With DFT-r2SCAN, we obtain for Br interstitial migration in m-HfO2 (path: the lowest for long-range travel within one plane, charge +1) (remark: a rival form or path lies close; not checked against measurements) a migration volume (positive if pressure raises the barrier) of 3.9 Å³, a slope of the migration barrier with tensile biaxial strain in the (001) plane of -210 meV/% and a slope of the migration barrier with tensile strain under uniaxial stress along [100] of 3 meV/%.